Computed values

Crystal; Space group; Theory; DOS(EF) [per eV per atom]
LiAuSn intermetallic; P6₃/mmc; r2SCAN meta-GGA; 0.25
Co₂Rh₄Pt₃ intermetallic; C2/m; r2SCAN meta-GGA; 1.02
Cr3PtB3; Cmcm; r2SCAN meta-GGA; 0.32
InSc₄N₂S; P6̄m2; r2SCAN meta-GGA; 0.45
Co2Pt; Pnma; r2SCAN meta-GGA; 0.74
V₃Ni₂Ir₃ intermetallic; Immm; r2SCAN meta-GGA; 0.85
Ti2Nb2VB6; Cmmm; r2SCAN meta-GGA; 0.21
MoCoIr₂ intermetallic; Amm2; r2SCAN meta-GGA; 0.58
gadolinium zinc germanide Gd₂Zn₆Ge₃; P6̄2m; r2SCAN meta-GGA; 0.14
ordered Ta₀.₅Nb₀.₅WB₂; Pmm2; r2SCAN meta-GGA; 0.35
Ti5Sn; Cmmm; r2SCAN meta-GGA; 0.60
Ti₂MoAl₂ intermetallic; C2/m; r2SCAN meta-GGA; 0.66
Ca₅Pt₂In intermetallic; I4/mcm; r2SCAN meta-GGA; 0.29
Fe5Pd5Pt2; C2/m; r2SCAN meta-GGA; 0.60
TaW₃ intermetallic; Cm; r2SCAN meta-GGA; 0.33
WIr2; Cmcm; r2SCAN meta-GGA; 0.59